Computed values

At the rev-vdW-DF2 level, the surface reaction pentane-2,4-dionate(a) → CH3C(O)CHC(CH2)O(a) + H(a) over Al/Sc-terminated Al3Sc(111) (acac: acetylacetonate) (remark: not checked against measurements) shows a ΔE_rxn (species adsorbed separately) of -0.06 eV. According to rev-vdW-DF2, the dissociation step *CCC(C)CCHC(C)O → *CCC(C)CCHCO + *C on the (10-11) facet of Ru (remark: not checked against measurements) has a ΔE_rxn (species adsorbed separately) of -0.65 eV.